First-principles data

Crystal	System	Theory	Remark	Result
amorphous Si3N4 film surface with NH2 and NH site densities of 4.3 and 4.3 nm⁻², respectively	reaction CoCp(CO)2 → Co(C5H5)(CO)* + CO (CoCp(CO)2 = dicarbonyl(cyclopentadienyl)cobalt), lateral cell area 1.16 nm², under 10 Pa of gas	transition-state theory on optB88-vdW//r2SCAN+rVV10	r2SCAN+rVV10 missed its lab check on sticking probabilities; a spin crossing wasn't calculated; its edge-sharing tetrahedra may be unusually reactive; its electronic state is in doubt; one patch of a glass that a learned potential made; the slab has a lower form; with estimated vibrations	log10 of the net rate per site in s⁻¹, ignoring competing reactions (150 °C) -10.5; log10 of the net rate per site in s⁻¹, ignoring competing reactions (250 °C) -8.8; log10 of the net rate per site in s⁻¹, ignoring competing reactions (350 °C) -7.7; log10 of the net rate per site in s⁻¹, ignoring competing reactions (450 °C) -6.9
a-Ta2O5 (4.7 OH/nm²)	reaction [C4H9S]* + MoCl5 → Cl* + [C4H9S]MoCl4 at a full inhibitor layer of butanethiol (bound by BuSH + OH* → C4H9S* + H2O; 3.1 per nm²), lateral cell area 1.27 nm², under 10 Pa of gas	transition-state theory on rev-vdW-DF2//r2SCAN+rVV10	not checked against measurements; a higher saddle may lie on the way; from a constrained structure, not a true saddle; in the adsorbed product the ligand only bridges to the surface; one patch of a glass that a learned potential made; other bonds change too; the products lie above the transition state; the separated products may be too high; the slab has a lower form; with estimated vibrations	log10 of the net rate per site in s⁻¹, ignoring competing reactions (250 °C) 4.1; log10 of the net rate per site in s⁻¹, ignoring competing reactions (400 °C) 4.1; log10 of the net rate per site in s⁻¹, ignoring competing reactions (550 °C) 4.0
Mo native oxide, modeled as a-MoO3 with 4.1 OH/nm²	reaction MoO2Br2 → MoO2Br* + Br*, lateral cell area 1.46 nm², under 10 Pa of gas	transition-state theory on ωB97M-V//r2SCAN+rVV10	r2SCAN+rVV10 missed its lab check on sticking probabilities; from a constrained structure, not a true saddle; one patch of a glass that a learned potential made; the product can fall back, so it assumes a further step that takes 1 s; with estimated vibrations	log10 of the net rate per site in s⁻¹, ignoring competing reactions (150 °C) -10.5; log10 of the net rate per site in s⁻¹, ignoring competing reactions (250 °C) -11.2; log10 of the net rate per site in s⁻¹, ignoring competing reactions (350 °C) -11.7; log10 of the net rate per site in s⁻¹, ignoring competing reactions (450 °C) -12.0
a-Al2O3 (7.2 OH/nm²)	reaction O-H* + MoCl5 → O-MoCl4* + HCl at a full inhibitor layer of methanesulfonic acid (bound by MeSO3H + OH* → CH3SO3* + H2O; 3.6 per nm²), less one molecule per cell,, lateral cell area 1.11 nm², under 10 Pa of gas	transition-state theory on rev-vdW-DF2//r2SCAN+rVV10	not checked against measurements; one patch of a glass that a learned potential made; the slab has a lower form; with estimated vibrations	log10 of the net rate per site in s⁻¹, ignoring competing reactions (250 °C) 1.3; log10 of the net rate per site in s⁻¹, ignoring competing reactions (400 °C) 0.9; log10 of the net rate per site in s⁻¹, ignoring competing reactions (550 °C) 0.7
amorphous HfO2 with 6.7 OH per nm²	reaction O-H* + HfCp2Cl2 → O-Hf(C5H5)2Cl* + HCl (HfCp2Cl2 = dichlorobis(cyclopentadienyl)hafnium) at a full inhibitor layer of aniline (bound by aniline + OH* → C6H6N* + H2O; 4.2 per nm²), 1.19 nm² cell, gas at 10 Pa	transition-state theory on r2SCAN+rVV10	not checked against measurements; from a constrained structure, not a true saddle; one patch of a glass that a learned potential made; the final products' energy is unknown; with estimated vibrations	log10 of the net rate per site in s⁻¹, ignoring competing reactions (150 °C) -45.4; log10 of the net rate per site in s⁻¹, ignoring competing reactions (250 °C) -36.8; log10 of the net rate per site in s⁻¹, ignoring competing reactions (350 °C) -30.9
a-SiO2 (4.1 OH/nm²)	reaction phenol → OPh* + H* (by O-H scission, opening one of the surface's Si-O bonds), lateral cell area 1.45 nm², under 10 Pa of gas	transition-state theory on optB88-vdW//r2SCAN+rVV10	r2SCAN+rVV10 missed its lab check on sticking probabilities; a lower path may exist; one patch of a glass that a learned potential made; the adsorbed and transition states count from slightly different forms of the surface; the product can fall back, so it assumes a further step that takes 1 s; the slab has a lower form; with estimated vibrations	log10 of the net rate per site in s⁻¹, ignoring competing reactions (150 °C) -5.9; log10 of the net rate per site in s⁻¹, ignoring competing reactions (250 °C) -4.9; log10 of the net rate per site in s⁻¹, ignoring competing reactions (350 °C) -6.2; log10 of the net rate per site in s⁻¹, ignoring competing reactions (450 °C) -7.3
Si(100)-(2×1) with two H per dimer, one on each dimer atom	reaction Si-H* + BuPO3H2 → Si-O2P(OH)Bu* + H2 (BuPO3H2 = butylphosphonic acid), lateral cell area 1.18 nm², under 10 Pa of gas	transition-state theory on ωB97M-V//r2SCAN+rVV10	r2SCAN+rVV10 missed its lab check on sticking probabilities	log10 of the net rate per site in s⁻¹, ignoring competing reactions (150 °C) -6.2; log10 of the net rate per site in s⁻¹, ignoring competing reactions (250 °C) -5.6; log10 of the net rate per site in s⁻¹, ignoring competing reactions (350 °C) -5.1; log10 of the net rate per site in s⁻¹, ignoring competing reactions (450 °C) -4.8
bare W(110) surface	reaction MoF6 → MoF6* (between the inhibitors) at a full inhibitor layer of acetylacetone (enol) (bound by Hacac → C5H7O2* + ½ H2; 2.7 per nm²), lateral cell area 1.48 nm², under 10 Pa of gas	transition-state theory on r2SCAN+rVV10	not checked against measurements; each molecule is taken to wait as the bound ion; from a constrained structure, not a true saddle; the adsorbed precursor is ionized, so this holds only at about one per cell; the inhibitors move aside, over an unknown barrier; the product can fall back, so it assumes a further step that takes 1 s; the top may be a constrained point on the way into the layer; with estimated vibrations	log10 of the net rate per site in s⁻¹, ignoring competing reactions (250 °C) 3.8; log10 of the net rate per site in s⁻¹, ignoring competing reactions (400 °C) 2.1; log10 of the net rate per site in s⁻¹, ignoring competing reactions (550 °C) -0.5
clean C54-TiSi2(001)	reaction MoO2Br2 → MoO2* + Br* + Br* (in which further bonds part too), lateral cell area 1.57 nm², under 10 Pa of gas	transition-state theory on r2SCAN+rVV10	this method missed its lab check on sticking probabilities; a lower path may exist; includes a rearrangement of the surface; its electronic state is in doubt; other bonds change too; the slab has a lower form	log10 of the net rate per site in s⁻¹, ignoring competing reactions (150 °C) 4.2; log10 of the net rate per site in s⁻¹, ignoring competing reactions (250 °C) 4.1; log10 of the net rate per site in s⁻¹, ignoring competing reactions (350 °C) 4.1; log10 of the net rate per site in s⁻¹, ignoring competing reactions (450 °C) 4.0
OH-covered Cu2O(100) (5.6 bridging OH per nm²), a model for native Cu oxide	reaction C3H9OSi* + H2O → C3H10OSi + OH* at a full inhibitor layer of (dimethylamino)trimethylsilane (bound by SiMe3(NMe2) + H* → SiC3H9* + C2H7N; 2.8 per nm²), lateral cell area 1.43 nm², under 10 Pa of gas	transition-state theory on optB88-vdW//r2SCAN+rVV10	r2SCAN+rVV10 missed its lab check on layers' densities and losses; no saddle was found	log10 of the net rate per site in s⁻¹, ignoring competing reactions (150 °C) -3.5; log10 of the net rate per site in s⁻¹, ignoring competing reactions (250 °C) -2.4; log10 of the net rate per site in s⁻¹, ignoring competing reactions (350 °C) -1.7; log10 of the net rate per site in s⁻¹, ignoring competing reactions (450 °C) -1.1
bare Cu(110) surface	reaction [C4H9S]* + Hf(NMe2)4 → NMe2* + [C4H9S]Hf(NMe2)3 (Hf(NMe2)4 = tetrakis(dimethylamido)hafnium) at a full inhibitor layer of butanethiol (bound by BuSH → C4H9S* + ½ H2; 5.6 per nm²), less one molecule per cell,, lateral cell area 1.08 nm², under 10 Pa of gas	transition-state theory on rev-vdW-DF2//r2SCAN+rVV10	not checked against measurements; a higher saddle may lie on the way; a surface atom is drawn up, over an unknown barrier; an inhibitor lifts off the surface, over an unknown barrier; from a constrained structure, not a true saddle; the true top may be higher; with estimated vibrations	log10 of the net rate per site in s⁻¹, ignoring competing reactions (150 °C) -27.1; log10 of the net rate per site in s⁻¹, ignoring competing reactions (250 °C) -23.0; log10 of the net rate per site in s⁻¹, ignoring competing reactions (350 °C) -20.1
AlN(0001) with 0.75 ML NH2 + 0.25 ML NH3 on the surface Al atoms	reaction N-H* + HfCp(NMe2)3 → N-Hf(NMe2)3* + CpH (HfCp(NMe2)3 = (cyclopentadienyl)tris(dimethylamido)hafnium), lateral cell area 1.00 nm², under 10 Pa of gas	transition-state theory on optB88-vdW//r2SCAN+rVV10	r2SCAN+rVV10 missed its lab check on sticking probabilities; a lower path may exist; other bonds change too; the polar slab has an unscreened field; with estimated vibrations	log10 of the net rate per site in s⁻¹, ignoring competing reactions (150 °C) -29.7; log10 of the net rate per site in s⁻¹, ignoring competing reactions (250 °C) -24.8; log10 of the net rate per site in s⁻¹, ignoring competing reactions (350 °C) -21.5; log10 of the net rate per site in s⁻¹, ignoring competing reactions (450 °C) -19.1
monoclinic ZrO2(-111), hydroxylated (4.5 bridging OH per nm²)	reaction O-H* + HfCl4 → O-HfCl3* + HCl at a full inhibitor layer of bis(dimethylamino)dimethylsilane (bound by SiMe2(NMe2)2 + H* → SiC4H12N* + C2H7N; 2.3 per nm²), less one molecule per cell,, lateral cell area 1.33 nm², under 10 Pa of gas	transition-state theory on optB88-vdW//r2SCAN+rVV10	not checked against measurements; with estimated vibrations	log10 of the net rate per site in s⁻¹, ignoring competing reactions (150 °C) 0.9; log10 of the net rate per site in s⁻¹, ignoring competing reactions (250 °C) 3.1; log10 of the net rate per site in s⁻¹, ignoring competing reactions (350 °C) 4.0
amorphous RuO2 film on Ru(0001) bearing 3.8 OH/nm² (model of the native oxide on Ru)	reaction O-H* + HfCl4 → O-HfCl3* + HCl, lateral cell area 1.57 nm², under 10 Pa of gas	transition-state theory on optB88-vdW//r2SCAN+rVV10	r2SCAN+rVV10 missed its lab check on sticking probabilities; a structure isn't fully relaxed; includes a change of the surface's moments; its electronic state is in doubt; one patch of a glass that a learned potential made; with estimated vibrations	log10 of the net rate per site in s⁻¹, ignoring competing reactions (150 °C) 0.0; log10 of the net rate per site in s⁻¹, ignoring competing reactions (250 °C) 2.3; log10 of the net rate per site in s⁻¹, ignoring competing reactions (350 °C) 3.6; log10 of the net rate per site in s⁻¹, ignoring competing reactions (450 °C) 3.8
bare Mo(110)	reaction Mo(PhEt)2 → C16H19Mo* + H* (by C-H scission; Mo(PhEt)2 = bis(ethylbenzene)molybdenum) at a full inhibitor layer of (dimethylamino)trimethylsilane (bound by SiMe3(NMe2) → SiC5H14N* + ½ H2; 2.0 per nm²), 1.54 nm² cell, gas at 10 Pa	transition-state theory on optB88-vdW//r2SCAN+rVV10	not checked against measurements; a structure isn't fully relaxed; an unconfirmed saddle; assumes that the H is carried off; with estimated vibrations	log10 of the net rate per site in s⁻¹, ignoring competing reactions (150 °C) -5.7; log10 of the net rate per site in s⁻¹, ignoring competing reactions (250 °C) -5.0; log10 of the net rate per site in s⁻¹, ignoring competing reactions (350 °C) -4.5
TiN(100) (clean surface)	reaction MeSH → SMe* + H* (by S-H scission, on the surface's metal atoms; MeSH = methanethiol), lateral cell area 1.16 nm², under 10 Pa of gas	transition-state theory on optB88-vdW//r2SCAN+rVV10	r2SCAN+rVV10 missed its lab check on sticking probabilities; a structure isn't fully relaxed; assumes that the H is carried off	log10 of the net rate per site in s⁻¹, ignoring competing reactions (150 °C) 3.2; log10 of the net rate per site in s⁻¹, ignoring competing reactions (250 °C) 2.7; log10 of the net rate per site in s⁻¹, ignoring competing reactions (350 °C) 2.4; log10 of the net rate per site in s⁻¹, ignoring competing reactions (450 °C) 2.2